Computed values

With SevenNet-0 (machine-learned potential), we obtain for Pb<sub>2</sub>SnSTe<sub>2</sub> (space group I4/mmm) a softest optical mode frequency at q = 0 (negative if unstable) of -104.4 cm-1.
With GGA-PBEsol, we obtain for IrCo<sub>6</sub>Ag<sub>5</sub> (space group Cmmm) a softest optical mode frequency at q = 0 (negative if unstable) of 32.34 cm-1.
Calculations on La<sub>2</sub>Rh<sub>4</sub>CuBi<sub>3</sub> (space group P-4m2) with GGA-PBEsol yield a softest optical mode frequency at q = 0 (negative if unstable) of 34.12 cm-1.
Calculations on NaLaNb<sub>2</sub>O<sub>6</sub> (space group P4/mmm) with MACE-MPA-0 (machine-learned potential) yield a softest optical mode frequency at q = 0 (negative if unstable) of -104.7 cm-1.
With MACE-MPA-0 (machine-learned potential), we obtain for Au<sub>2</sub>NiSn (space group P4/mmm) a softest optical mode frequency at q = 0 (negative if unstable) of 45.91 cm-1.
With GGA-PBEsol, we obtain for MgCdZnHgTe<sub>4</sub> (space group Pmm2) a softest optical mode frequency at q = 0 (negative if unstable) of 23.93 cm-1.
With PET-OMat-S (machine-learned potential), we obtain for Pd<sub>5</sub>Al (space group Cmmm) a softest optical mode frequency at q = 0 (negative if unstable) of 111.7 cm-1.
With PET-OMat-S (machine-learned potential), we obtain for CsRbCaFeH<sub>6</sub> (space group P3m1) a softest optical mode frequency at q = 0 (negative if unstable) of 61.41 cm-1.
Calculations on Y<sub>3</sub>Ga<sub>7</sub> (space group Cmmm) with PET-MAD-S 1.6 (machine-learned potential) yield a softest optical mode frequency at q = 0 (negative if unstable) of 29.23 cm-1.
Calculations on Ca4PdS6 (space group R-3c) with SevenNet-l3i5+D3(BJ) (machine-learned potential) yield a softest optical mode frequency at q = 0 (negative if unstable) of 25.77 cm-1.
With GGA-PBEsol, we obtain for PtIr<sub>2</sub>Si<sub>2</sub> (space group P-3m1) a softest optical mode frequency at q = 0 (negative if unstable) of 127.8 cm-1.
With SevenNet-l3i5 (machine-learned potential), we obtain for RbKSc<sub>2</sub>Sb<sub>2</sub>O (space group I4mm) a softest optical mode frequency at q = 0 (negative if unstable) of -58.96 cm-1.